LuBiTe3 in R3m / perturbation theory (r²SCAN) / electronic relative permittivity εel provided to AMSET: 13.4
CuZn2GaS4 in I-42m / perturbation theory (r²SCAN) / electronic relative permittivity εel provided to AMSET: 6.3
LaTeCl in P4/nmm / perturbation theory (r²SCAN) / electronic relative permittivity εel provided to AMSET: 7.5
monoclinic ZnAs2 / perturbation theory (r²SCAN) / electronic relative permittivity εel provided to AMSET: 11.4
Cd3MgTe4 in Amm2, #38 / perturbation theory (r²SCAN) / electronic relative permittivity εel provided to AMSET: 6.7
Ga2GeSe in I-42d, #122 / perturbation theory (r²SCAN) / electronic relative permittivity εel provided to AMSET: 12.3
Ba11C2N10 in Pnn2, #34, temperature: 900, bands: hse06, carriers: holes, doping: 19 / perturbation theory (r²SCAN) / electronic relative permittivity εel provided to AMSET: 6.2
In6WO12 in R-3 / perturbation theory (r²SCAN) / electronic relative permittivity εel provided to AMSET: 4.8
SnCuY3Se7 in P6_3, #173 / perturbation theory (r²SCAN) / electronic relative permittivity εel provided to AMSET: 8.5
ZnS in P6_222, #180 / perturbation theory (r²SCAN) / electronic relative permittivity εel provided to AMSET: 6.8
Zn3Al2Te6 in R3 / perturbation theory (r²SCAN) / electronic relative permittivity εel provided to AMSET: 7.4
Ga2Ca3P4 in C2/c, #15 / perturbation theory (r²SCAN) / electronic relative permittivity εel provided to AMSET: 8.7
Zn3Mg2SeS4 in I-4m2, #119 / perturbation theory (r²SCAN) / electronic relative permittivity εel provided to AMSET: 4.8
In2Ca5Sb6 in Pbam, #55 / perturbation theory (r²SCAN) / electronic relative permittivity εel provided to AMSET: 12.9
RhBiTe in P2_13, #198 / perturbation theory (r²SCAN) / electronic relative permittivity εel provided to AMSET: 32.4
ZnCu2SiSe2S2 in C2, #5 / perturbation theory (r²SCAN) / electronic relative permittivity εel provided to AMSET: 7.5
Ag2MgSiSe4 in I-4 / perturbation theory (r²SCAN) / electronic relative permittivity εel provided to AMSET: 6.2
MgZnS2 in I-42d, temperature: 600, bands: hse06, carriers: holes, doping: 19 / perturbation theory (r²SCAN) / electronic relative permittivity εel provided to AMSET: 4.5
MgAg2SiTe4 in I-4, #82, temperature: 600, carriers: electrons, doping: 19 / r2SCAN meta-GGA / electronic relative permittivity εel provided to AMSET: 7.9 / zero-frequency dielectric constant ε(0) given to AMSET: 9.8 / effective POP energy: 23 meV / input longitudinal modulus for the AMSET calculation: 62 GPa
InMg2AgS4 in Cm, #8 / perturbation theory (r²SCAN) / electronic relative permittivity εel provided to AMSET: 5.0
CdMgTeSe in R3m, #160 / perturbation theory (r²SCAN) / electronic relative permittivity εel provided to AMSET: 5.7
InScS3 in Fddd, #70, temperature: 600, bands: hse06, carriers: holes, doping: 19 / perturbation theory (r²SCAN) / electronic relative permittivity εel provided to AMSET: 7.1
Cu2BaGeSe4 in P3_121, #152 / perturbation theory (r²SCAN) / electronic relative permittivity εel provided to AMSET: 8.8
Sc4SeS5 in Cm, #8, temperature: 600, bands: hse06, carriers: electrons, doping: 19 / perturbation theory (r²SCAN) / electronic relative permittivity εel provided to AMSET: 7.4